Simulation summary

| compound | space group | theory | remark | hole mass (harmonic mean over directions) [m_e] |
|---|---|---|---|---|
| NaBHfO₄ | I-4, #82 | r2SCAN meta-GGA | - | 3.220 |
| Na₄H₂O₂BrCl | Pm, #6 | r²SCAN+D4 | doubtful | 1.236 |